Calculated properties

LaNiAuSi2 (I-4m2) was studied in r²SCAN, where its reflectance (450 nm) equals 48 %, its reflectance (550 nm) equals 44 %, its reflectance (633 nm) equals 44 % and its reflectance (650 nm) equals 44 %. BaTiSe2S (P4/mmm) was studied in r2SCAN+rVV10, where its reflectance (450 nm) equals 41 %, its reflectance (550 nm) equals 57 %, its reflectance (633 nm) equals 57 % and its reflectance (650 nm) equals 56 %. Nb4MoSi3 (I4/mcm) was studied in r²SCAN, where its reflectance (450 nm) equals 53 %, its reflectance (550 nm) equals 56 %, its reflectance (633 nm) equals 57 % and its reflectance (650 nm) equals 58 %. Within r²SCAN, orthorhombic ZrMnNi (Imma) is found to have a reflectance (450 nm) of 53 %, a reflectance (550 nm) of 59 %, a reflectance (633 nm) of 56 % and a reflectance (650 nm) of 57 %.